Ru4Al3Sn (Pmmm) was studied in HISS+SOC (remark: doubtful: the k-mesh, or the interpolation on it, may be too coarse), where its electronic density of states near the Fermi level (within about 0.2 eV) equals 0.345 states/eV per atom.

Within DFT-r2SCAN, AlMg$_3$ScO$_6$ (R3m) is found to have a CBM effective mass of 0.45 m₀.

Within MACE-MPA-0 (machine-learned potential), HfZr3P2 (I4mm) is found to have an E$_{form}$ of -0.98 eV/atom.

Within PET-OMAD-S (machine-learned potential), CoAl4 (I4/mmm) (remark: without LO-TO splitting) is found to have a highest-frequency Γ mode without LO–TO splitting of 324 cm⁻¹.

Within SevenNet-l3i5 (machine-learned potential), CrV$_3$ (P4/mmm) is found to have an E$_{form}$ of -0.09 eV/atom.

KIrS2 (R3m) (+3% uniaxial strain along [0001], other dimensions held) was studied in GW (G₀W₀@HSE06), where its theoretical minimum direct energy gap equals 2.560 eV.

Al$_4$IrPdLa$_2$ (Amm2) was studied in DFT-PBEsol, where its lowest zone-centre optic mode frequency (negative when imaginary) equals 71.13 cm⁻¹.

Within GW (G₀W₀@HSE06), Al$_3$In$_2$N$_5$ (R3m) is found to have a theoretical minimum direct energy gap of 2.491 eV.

Within DFT-HSE06, InBiSe$_3$ (P2$_1$/m) is found to have a volumetric mass density of 6.455 g/cm3, a mean NN distance of 2.753 angstrom, an a of 6.856 angstrom, a unit-cell parameter b of 4.086 angstrom, a c of 10.44 angstrom and a lattice angle β of the conventional cell of 99.41 °.

Zn$_4$HfMg (P6/mmm) was studied in DFT-PBEsol, where its lowest zone-centre optic mode frequency (negative when imaginary) equals 101.1 cm⁻¹, its ab-plane electron-phonon resistivity at 300 K equals 11.61 μΩ cm, its phonon contribution to the c-axis resistivity at 300 K equals 10.06 μΩ cm, its total EPC strength λ equals 0.273 and its electronic mean free path at T = 300 K equals 12.37 nm.

Within DFT (LDA), GeSi3 (P-4m2) (+1.6% uniaxial strain along [100]) is found to have a strain energy of 2.418 meV per atom and a σ (uniaxial, tension positive) of 2.394 GPa.

GaAlB2Sb4 (Amm2) was studied in DFT-HSE06, where its theoretical minimum direct energy gap equals 0.527 eV.

Within DFT-PBEsol, PdRhBa$_2$ (R3m) (under uniaxial strain of +1.5% in the [1-100] direction) is found to have a lowest zone-centre optic mode frequency (negative when imaginary) of 49.77 cm⁻¹.

Ga3AlAs3Sb (R3m) was studied in DFT-PBEsol, where its bulk modulus B equals 64 GPa.

Within DFT-r2SCAN, Mo$_2$NbHf (P4/mmm) is found to have a volumetric mass density of 11.05 g/cm3, a mean NN distance of 2.803 angstrom, an a of 3.246 angstrom, a c of 6.608 angstrom and a ⟨d⟩ from the Nb site to its 8 NNs of 2.777 angstrom.

Within DFT-PBEsol, Zn$_4$HfZr (F-43m) is found to have a bulk modulus B of 121 GPa.

Within SCAN, Y3CuSi2Al3 (P-62m) is found to have an atomic volume of 19.1 Å^3/atom.

Within DFT-PBEsol, SrNi2Si2N (I4/mmm) is found to have a lowest zone-centre optic mode frequency (negative when imaginary) of 132.5 cm⁻¹.

Within OFR2, dolomite-type MgCdC$_2$O$_6$ (R-3) is found to have an E$_{form}$ of -1.73 eV/atom.

Cu$_4$AuZr (F-43m) was studied in DFT (LDA), where its electronic density of states near the Fermi level (within about 0.2 eV) equals 0.553 states/eV per atom.

PbSbO2Br (I4mm) was studied in PET-OMAD-S (machine-learned potential), where its atomic volume equals 19.1 Å^3/atom.

Within DFT-HSE06, HfTiPd2W2 (Imm2) is found to have an atomic volume of 17.0 Å^3/atom.

Within DFT (LDA), Al3GaP2As2 (Pmm2) is found to have a theoretical E$_g$ of 1.31 eV.

Cd3SeS2 (Cmc21) was studied in DFT-HSE06 (remark: doubtful: it includes the strain energy of another functional's geometry), where its energy of mixing ΔE$_{mix}$ (reference states: CdS and CdSe, both in space group P63mc) equals 2.313 meV per atom.